Crystal & Symmetry & System & Theory & Remark & ²⁹Si isotropic hyperfine coupling constant [MHz] & Anisotropic ²⁹Si hyperfine constant b (A∥ = a + 2b) [MHz] \\
\hline
diamond cubic Si & Fd-3m & Au on Si's site next to interstitial Fe, charge -1, spin 2, about Cs symmetry, nucleus: Si with 4 Si at 2.33 to 2.43 Å and 1 Fe at 2.41 Å, 2.41 Å from the atom with the most spin, mean of 2 alike & PBEsol on HSE06 geometries & the ground state is unsure; another electronic state than HSE06's; not a gapped ground state in this method; the isotropic part lacks core polarization & 1.14 & 1.43 \\
zinc-blende SiGe & - & interstitial manganese atom, an ordered alloy, charge 0, spin 3/2, about C3v symmetry, nucleus: Si with 4 Ge at 2.38 to 2.43 Å and 1 Mn at 2.53 Å, 2.53 Å from the atom with the most spin & r2SCAN on HSE06 geometries & the ground state is unsure; the isotropic part lacks core polarization & 3.65 & 1.26 \\
4H-SiC & P63mc & S on C's site next to vanadium (V, which isn't a vacancy) on Si's site, 4H polytype, charge +2, spin 1/2, on the quasi-cubic site of C and the quasi-cubic site of Si, about Cs symmetry, nucleus: Si with 4 C at 1.86 to 1.93 Å, 2.67 Å from the atom with the most spin, mean of 2 alike & DFT-HSE06 & the isotropic part lacks core polarization & -29.2 & -1.32 \\